Calculated properties

| crystal | space group | experimental value | functional | result |
|---|---|---|---|---|
| Ba₂Ca₇B₁₈S₃₆ | P-3 | - | r2SCAN | ρ 2.33 g/cm³; signed distance to the hull of all other phases (positive above) 28 meV per atom; cohesive energy Ec 4.81 eV/atom |
| NaVO₃ | R-3 | NaVO3 (β, metamunirite, Pnma): density 2.92 g/cm³ (calculated from unit cell, X-ray) | PBEsol | ρ 3.57 g/cm³ |
| LaScAl | P63/mmc | - | PBE | ρ 4.51 g/cm³; signed distance to the hull of all other phases (positive above) 79 meV per atom; cohesive energy Ec 4.16 eV/atom; density of states at the Fermi energy 1.28 per eV per atom |
| CsF₅ | Imm2 | - | r2SCAN | ρ 3.53 g/cm³; signed distance to the hull of all other phases (positive above) 24 meV per atom; cohesive energy Ec 1.89 eV/atom |
| LuNbN₂ | P6₃/mmc | - | r2SCAN | ρ 10.55 g/cm³; signed distance to the hull of all other phases (positive above) -39 meV per atom; cohesive energy Ec 6.83 eV/atom |
| NaCl-type ThGe | - | density 9.15 g/cm³ (NaCl type, pycnometry) | r2SCAN+rVV10 | ρ 9.04 g/cm³; signed distance to the hull of all other phases (positive above) -134 meV per atom; cohesive energy Ec 6.11 eV/atom; density of states at the Fermi energy 0.24 per eV per atom |
| ordered NaI₀.₆Br₀.₄ | Immm | - | r2SCAN+rVV10 | ρ 3.64 g/cm³; signed distance to the hull of all other phases (positive above) 12 meV per atom; cohesive energy Ec 2.89 eV/atom |
| MgNb2O4 | Cm | - | r2SCAN | ρ 5.80 g/cm³; cohesive energy Ec 6.41 eV/atom |
| RbLi3Br4 | I-42m | - | r2SCAN | ρ 3.12 g/cm³; cohesive energy Ec 3.11 eV/atom |
| LiLuTl₂ | P4/mmm | - | r2SCAN | ρ 10.74 g/cm³; signed distance to the hull of all other phases (positive above) 34 meV per atom; cohesive energy Ec 2.82 eV/atom; density of states at the Fermi energy 0.33 per eV per atom |
| NaZr₂NbN₄ | Cmmm | - | HSE06 | ρ 6.37 g/cm³ |
| KHfF₅ | C222₁ | - | r2SCAN+rVV10 | ρ 4.10 g/cm³; cohesive energy Ec 5.55 eV/atom |
| YAuCl₆ | C2 | - | r2SCAN+D4 | ρ 3.55 g/cm³; signed distance to the hull of all other phases (positive above) 102 meV per atom |
| α-OsP₄ | - | density 6.78 g/cm³ (r (CdP4 type), 298 K, X-ray density) | r2SCAN | ρ 6.72 g/cm³; signed distance to the hull of all other phases (positive above) 17 meV per atom; cohesive energy Ec 4.78 eV/atom |
| HfP | Fm-3m | HfP (hexagonal, P63/mmc): density 9.78 g/cm³ (theoretical density) | r2SCAN | ρ 9.75 g/cm³; signed distance to the hull of all other phases (positive above) 74 meV per atom; density of states at the Fermi energy 0.41 per eV per atom |
| KMgAs | F-43m | - | r2SCAN | ρ 2.96 g/cm³; signed distance to the hull of all other phases (positive above) 498 meV per atom; cohesive energy Ec 2.16 eV/atom |